Calculations on Sc2Os3Co (R-3m) with DFT (PBEsol) yield a DOS within ~0.4 eV of EF of 0.926 states/eV per atom, a spin polarisation near the Fermi level of -13.46 %, an ω_max(Γ) of the simulation cell of 277.3 cm⁻¹ and a max. atomic spin moment ms of 0.425 Bohr magnetons. With AM05, we obtain for Zr2CuP2 (P63/mmc) a DOS within ~0.4 eV of EF of 0.454 states/eV per atom. Calculations on Os₈AlGa (P4/n) (superlattice with 2/2 periodicity) with r2SCAN meta-GGA yield a DOS within ~0.4 eV of EF of 0.920 states/eV per atom. With HSE12+SOC, we obtain for Sc₆SiGeS₄ (Pmmm) (superlattice with 1/1 periodicity) a DOS within ~0.4 eV of EF of 0.226 states/eV per atom.